Calculated properties

| compound | space group | system | functional | remark | result |
|---|---|---|---|---|---|
| NiAgSi₄ | P4/mmm, no. 123 | - | DFT-PBEsol | - | lowest Γ-point phonon frequency excluding acoustic modes (imaginary reported as negative) 60.96 cm^-1 |
| cubic perovskite CsPbCl₃ | - | - | DFT-PBE | - | formation energy -1.57 eV/atom |
| YGaN₂ | R3̄m, no. 166 | - | HSE06@PBE | - | calculated lowest direct bandgap 2.739 eV |
| CsPt2Se3 | R-3m | at 2 GPa | DFT-PBE | - | unit-cell edge length a 7.467 Å; unit-cell edge length c 20.69 Å; density ρ 7.578 g/cm3; average nearest-neighbor distance ⟨d_NN⟩ 2.647 Å; minimum first-shell distance around Pt 2.463 Å; maximum first-shell Pt–neighbour separation r_max 2.540 Å |
| SnSi₆C₇ | R3m, no. 160 | biaxially strained by +1% in the (0001) plane | DFT-PBEsol | - | volume per atom 11.3 Å^3/atom |
| Co₄N | P4̄3m, no. 215 | - | DFT-PBEsol | - | volume per atom 10.0 Å^3/atom |
| FeNi₂O₃ | P3̄m1, no. 164 | - | DFT-r2SCAN | - | magnetization M 1.33 μ_B/atom |
| LuInTa₂O₈ | P2, no. 3 | +3% (001) biaxial strain, out-of-plane dimension fixed | DFT-PBEsol | doubtful | orientationally averaged effective hole mass (harmonic average) 1.812 m_e |